The reaction AlMe2* → AlMe* + Me* (further dissociation; following AlMe3 → AlMe2* + Me*; the grafted Al is bonded to three Pt of the surface) on clean platinum (111) surface (surface cell area 1.07 nm²) was studied in r2SCAN+rVV10 (remark: not checked against measurements; a ligand had already left the adsorbed group, unlike in the equation; its electronic state is in doubt; the starting fragment isn't quite the equation's; the starting surface has a lower form), where its activation barrier (from the start of the path) equals 1.42 eV and its reverse barrier equals 0.50 eV.